* WOs3 intermetallic (space group Pmmn, No. 59): DFT (PBEsol) lowest optical phonon at the zone centre (negative if imaginary) 113.1 cm⁻¹
* ZrPtPb (space group F-43m): PET-OMAD-S (machine-learned potential) lowest optical phonon at the zone centre (negative if imaginary) 142.8 cm⁻¹
* Sc6Ru3Rh2 intermetallic (space group Immm, No. 71): PET-OMat-S (machine-learned potential) lowest optical phonon at the zone centre (negative if imaginary) 85.21 cm⁻¹
* ZnMn2GeO6 (space group R3, No. 146): PET-OMat-S (machine-learned potential) lowest optical phonon at the zone centre (negative if imaginary) 101.8 cm⁻¹
* Ti5Nb4Ir (space group P4/mmm): PET-OMAD-S (machine-learned potential) lowest optical phonon at the zone centre (negative if imaginary) 34.57 cm⁻¹
* Rb2TlAs (rubidium thallium arsenide) (space group Amm2, No. 38): DFT (PBEsol) lowest optical phonon at the zone centre (negative if imaginary) 43.88 cm⁻¹
* CuPtAl12 intermetallic (space group R-3, No. 148): MACE-MPA-0 (machine-learned potential) lowest optical phonon at the zone centre (negative if imaginary) 37.68 cm⁻¹
* LiH3NCl (space group P21, No. 4): MACE-MPA-0+D3(BJ) (machine-learned potential) lowest optical phonon at the zone centre (negative if imaginary) 36.94 cm⁻¹